Crystal  Symmetry  System  Method  Remark  Result
BiZnCu  F-43m  (110)-oriented surface, 4.4 Å film  BEEF-vdW  doubtful  density of electronic states g(E) within roughly 0.2 eV on either side of the Fermi level 0.260 states/eV per atom
Ti2Te  C2/m  (100)-oriented surface, 14.1 Å film  vdW-DF-C09  -  density of electronic states g(E) within roughly 0.2 eV on either side of the Fermi level 1.010 states/eV per atom
Hf2PSe  R3m  (11-20)-oriented surface, 3.6 Å film  vdW-DF3-opt2  doubtful  density of electronic states g(E) within roughly 0.2 eV on either side of the Fermi level 0.523 states/eV per atom
AuMgSr2  -  (110) thin film, about 8 Å thick (on the ordered crystal's own axes), with Pt for the outermost Au  WC  doubtful  density of electronic states g(E) within roughly 0.2 eV on either side of the Fermi level 0.699 states/eV per atom
Pt3Ca4  R-3m  (10-11)-oriented surface, 4.1 Å film  HSE06 hybrid DFT  -  density of electronic states g(E) within roughly 0.2 eV on either side of the Fermi level 0.200 states/eV per atom
In3Sc2Sr  P4/mmm  -  HSE06 hybrid DFT  -  density of electronic states g(E) within roughly 0.2 eV on either side of the Fermi level 0.542 states/eV per atom
MoZr2N3  C2/m  (100)-oriented surface, 17.1 Å film  r2SCAN meta-GGA  -  density of electronic states g(E) within roughly 0.2 eV on either side of the Fermi level 0.343 states/eV per atom
La2Pd2Te  P4/mbm  (100) surface, 3.9 Å film  mBEEF  -  density of electronic states g(E) within roughly 0.2 eV on either side of the Fermi level 0.317 states/eV per atom
CoLaSb2  P4/nmm  (100)-oriented surface, 6.5 Å film  GGA-PBEsol  doubtful  density of electronic states g(E) within roughly 0.2 eV on either side of the Fermi level 0.756 states/eV per atom; spin polarization P close to the Fermi level 2.86 %
Al5PdCo4  P4/mmm  -  WC  -  density of electronic states g(E) within roughly 0.2 eV on either side of the Fermi level 0.372 states/eV per atom
InHf2B2  Cmmm  (110)-oriented surface, 9.1 Å film  r2SCAN+SOC  -  density of electronic states g(E) within roughly 0.2 eV on either side of the Fermi level 0.344 states/eV per atom
Au4PdSc  C2/m  (010)-oriented surface, 8.6 Å film  r2SCAN+D3(BJ)-ATM  -  density of electronic states g(E) within roughly 0.2 eV on either side of the Fermi level 0.493 states/eV per atom